Computed values

W incorporated on the Ga sublattice (WGa) in zinc-blende gallium arsenide (space group F-43m) (charge +1, spin 1, about Td symmetry, nucleus: As with 1 W at 2.46 Å and 3 Ga at 2.49 Å, 2.46 Å from the atom with the most spin, mean of 4 alike) was studied in r2SCAN on HSE06 geometries, where its C_Q(⁷⁵As) equals -48.0 MHz and its net spin within the atom's Voronoi cell equals -0.003 electrons.